Calculated properties

RuPdP(1 1 0) surface [F-43m, no. 216], film thickness 3.9 Å by SCAN+rVV10 => work function 4.97 eV
Zr2Ta3Ge4 [P21/c], (010) surface, 6.9 Å film by BEEF-vdW => work function 3.90 eV